First-principles data

(001) VMo2 surface (No. 139), 18.4 Å thin film; MVS; density of electronic states g(E) within roughly 0.2 eV on either side of the Fermi level 1.008 states/eV per atom
Sc2Pd3Al (P-3m1); HSEsol; theoretical energy gap 0.0 eV
Sr2O5I (C2), (100) surface, 13.6 Å film; r2SCAN meta-GGA (remark: doubtful: the cells may differ in a second way, such as a distortion that only some of them made, so their differences needn't come from the stated change); work function φ 3.6 eV
MgCu2SbS4 (No. 121), copper-site lithium (LiCu), on 1 of 8 sublattice sites; HSE06 hybrid DFT; density of electronic states g(E) within roughly 0.4 eV on either side of the Fermi level 0.272 states/eV per atom
K3SiTe3 (C2/m); HSE06 hybrid DFT; theoretical maximum gap around the Fermi energy 2.635 eV; theoretical gap between the highest occupied and lowest unoccupied levels 2.635 eV
SnZnGe2O6 (C2/c), (010) surface, 10.2 Å film; r2SCAN meta-GGA; conduction band minimum below the vacuum level 3.7 eV
Pt4Pd3Al (No. 139), neutral vacant palladium site (VPd) (next to 4 Al and 8 Pt), supercell size: 32 atoms, reference: pure elements; HSE06 hybrid DFT (remark: doubtful: it includes the strain energy of another functional's geometry); E_form 1.1 eV
(10-10) Y6Ga2Al surface (No. 189), 13.5 Å thin film; HSE06 hybrid DFT; theoretical energy gap 0.0 eV
hexagonal ZnIn2S4 (No. 164); DD-r2SCANH; theoretical maximum gap around the Fermi energy 1.471 eV; theoretical gap between the highest occupied and lowest unoccupied levels 1.471 eV; vs expt.: ZnIn2S4 (phase not stated): band gap 2.99 eV (single crystal, 91 K)
(101) SrRuPF surface (No. 129), 14.5 Å thin film; r2SCAN+SOC; work function φ 3.9 eV
TiVPt6 (P4/mmm); r2SCAN meta-GGA; density of electronic states g(E) within roughly 0.4 eV on either side of the Fermi level 0.647 states/eV per atom; near-E_F spin polarization 45.11 %; max. atomic spin moment m_s 1.769 μ_B
La3Y2LuO9 (No. 156); DFT (PBEsol); Hill shear modulus 37.66 GPa; aggregate Young's modulus Y (VRH) 101.0 GPa; C11 134.2 GPa; C12 84.85 GPa
(110) CoPtSi surface (No. 216), 5.8 Å thin film; r2SCAN meta-GGA (remark: doubtful: it includes the strain energy of another functional's geometry); surface formation energy 1.8 J m-2
Sr4Cd2Bi3Sb (No. 8); vdW-DF-cx (remark: doubtful: it includes the strain energy of another functional's geometry); Sr2CdSb2–Sr2CdBi2 mixing energy (Cmc21 endmembers as reference) -0.457 meV/atom
MgYPt4Al2, film, in (11-20) orientation,, thickness: approx. 9 Å, indexing: ordered cell; DFT (PBEsol); unit cell dimension a 7.428 angstrom; b 8.728 angstrom; ⟨d_NN⟩ 2.588 angstrom; separation of the outermost nuclei along the surface normal 7.215 angstrom
HfTaNb (No. 107); r2SCAN+SOC; density of electronic states g(E) within roughly 0.2 eV on either side of the Fermi level 1.278 states/eV per atom; average Fermi velocity 3.789 10⁵ m/s
(100) Mn3Ga2Al surface (No. 65), 5.7 Å thin film; r2SCAN meta-GGA; work function φ 4.4 eV
(10-10) Sc3Pt2 surface (No. 164), 15.7 Å thin film; DFT (PBEsol); surface formation energy 1.8 J m-2
ScPd, film, in (110) orientation,, ~9 Å thick, outermost Sc replaced by Y; DFT (PBEsol); work function φ 2.5 eV
VPt2S4Te2 (P-1), neutral Te-on-V antisite, 36-atom cell; r2SCAN+D3(BJ); density of electronic states g(E) within roughly 0.4 eV on either side of the Fermi level 0.205 states/eV per atom; near-E_F spin polarization 44.24 %; total spin magnetic moment of the cell 4.994 μ_B; max. atomic spin moment m_s 1.823 μ_B
IrSnSe (No. 14); DFT (PBEsol); transverse wave speed c_T in a polycrystalline solid 2.671 km s⁻¹; θ_D^el 325.6 K
(10-10) In2GaAs2Sb surface (No. 164), 10.2 Å thin film; r2SCAN meta-GGA; surface formation energy 0.3 J m-2
Zr4C3P (No. 166); r2SCAN+SOC; density of electronic states g(E) within roughly 0.4 eV on either side of the Fermi level 0.162 states/eV per atom
Y2Pt3CuGe4 (No. 115), neutral vacant germanium site (VGe) (site 1 of 3), 30-atom supercell; DFT-LDA; density of electronic states g(E) within roughly 0.4 eV on either side of the Fermi level 0.451 states/eV per atom